formula & space group & theory & mean electron effective mass [electron masses] \\
\hline
SrYAgTe$_3$ & #63 & r2SCAN+SOC & 0.62 \\